With vdW-DF3-opt2, we obtain for LiBrO₃·H₂O (P1, No. 1) an E_form of -0.8 eV per atom.

Calculations on MgBe₄S₅ (I4̄, No. 82) with DFT-r2SCAN yield an E_form of -1.3 eV per atom.

Calculations on Ra2NiCl6 (Fm-3m) with r2SCAN+rVV10 yield an E_form of -2.4 eV per atom.

With r2SCAN+rVV10, we obtain for RbInSBr₂ (Cmce, No. 64) an E_form of -1.3 eV per atom.

Calculations on MgCu2-type lanthanum dialuminide with DFT-PBEsol yield an E_form of -0.5 eV per atom. As measured, it has a formation enthalpy of -151 kJ/mol, or -0.5217 eV/atom (cubic, 298 K).

Calculations on LiPdBe₂ (Fm3̄m, No. 225) with DFT-r2SCAN yield an E_form of -0.3 eV per atom.

Calculations on rhombohedral SbI3 (R-3) with r2SCAN+D4 yield an E_form of -0.4 eV per atom. When it is measured, the formation enthalpy is -100.4 kJ/mol, or -0.2601 eV/atom (hexagonal, 298 K).

With DFT-r2SCAN, we obtain for Co₂Al₂Ge (P3̄m1, No. 164) an E_form of -0.3 eV per atom.

Calculations on Zr₃O (R32, No. 155) with r2SCAN+rVV10 yield an E_form of -1.6 eV per atom.

Calculations on NaCaPt₂P₂ (P3̄m1, No. 164) with DFT-PBE yield an E_form of -0.8 eV per atom.

Calculations on LiCeCo₂P₂ (P3̄m1, No. 164) with DFT-r2SCAN yield an E_form of -0.9 eV per atom.

Calculations on VRuAs (Pnma, No. 62) with DFT-r2SCAN yield an E_form of -0.4 eV per atom.